Simulation summary

When the ligand transfer F* + Si(CH3)4 → CH3* + SiF(CH3)3, which hands CH3 to a top Ga atom (originally bonded to 3 N and 3 F) on GaN(0001) with 0.75 ML F (relative to top-layer Ga) (surface unit cell of 1.40 nm²) is calculated with rev-vdW-DF2//r²SCAN+rVV10 (remark: not checked against measurements; other bonds change too; the polar slab has an unscreened field), the reaction energy (from the most strongly bound state found to the separated products) is 1.15 eV. We ran LDA on B3-type AlN with cation-site occupancies of 12.5% Ga and 12.5% Y (zero external stress, random alloy modelled by one Al36Ga6Y6N48 SQS) (remark: not checked against measurements) and found that its lattice constant a is 4.459 Å.